First-principles data

Hf$_3$Ge$_2$ (space group P4/mbm), B$_\text{i}^{0}$, 30-atom host supercell; rev-vdW-DF2; electronic density of states near the Fermi level (within about 0.4 eV) 0.559 states/eV per atom
ZnSiCS (space group R3m); PBE+D3(BJ); ΔH$_f$ 0.25 eV per atom